Simulation summary

TaRh$_2$Pt$_6$ (P4$_2$/mnm, no. 136); DFT (r2SCAN); formation energy: -0.4 eV atom⁻¹
NdRe$_2$ (P6$_3$/mmc, no. 194); DFT (r2SCAN); average QTAIM charge of Nd: 1.38 e; average QTAIM charge of Re: -0.69 e